orthorhombic ordered CdTe0.75Se0.25 [Pmm2] | r2SCAN+rVV10 | B_0: 45 GPa
ZnGaGeN3 [C2221] | DFT-r2SCAN | B_0: 191 GPa
rhombohedral Mn2NiF6 [R3] | r2SCAN+U | B_0: 52 GPa
GdFeNi [Imma] | DFT-r2SCAN | B_0: 104 GPa
cubic PbBi2Si3O12Te [P213] | DFT-r2SCAN | B_0: 65 GPa
triclinic Al3Ga3SrBa3O12Te [P1] | DFT-r2SCAN | B_0: 81 GPa
rhombohedral ScYRb2S4 [R-3m] | DFT-r2SCAN | B_0: 49 GPa
triclinic In9Cu3Se14 [P1] | DFT-r2SCAN | B_0: 29 GPa